Crystal & Space group & Case & Functional & Remark & Result \\
\hline
(110)-oriented Al$_2$BiSb surface & I-42d & - & r²SCAN & on (110), N next to Al, H to Sb & r2SCAN NH$_3$* dissociation barrier 1.32 eV; r2SCAN TS energy for NH$_3$ dissociation relative to the gas-phase molecule and clean surface -0.07 eV; dissociative chemisorption energy of NH$_3$ with fragments on neighbouring sites at the r²SCAN level -0.57 eV \\
full-Heusler CrCo$_2$Ge & - & (110) face & r²SCAN & on (110), N next to Co and Cr, H to Co & r2SCAN NH$_3$* dissociation barrier 0.84 eV; r2SCAN TS energy for NH$_3$ dissociation relative to the gas-phase molecule and clean surface -0.25 eV \\
SrLi$_4$O & No. 129 & (001) face & r²SCAN & on the SrO side of (001), N next to Sr, H to O and Sr & r2SCAN NH$_3$* dissociation barrier 0.28 eV; r2SCAN TS energy for NH$_3$ dissociation relative to the gas-phase molecule and clean surface -0.24 eV \\
Ba4GeO3 & Cmcm & (110) surface & r²SCAN & on (110), nearest to O & r2SCAN NH$_3$* dissociation barrier 0.26 eV; r2SCAN TS energy for NH$_3$ dissociation relative to the gas-phase molecule and clean surface -0.4 eV \\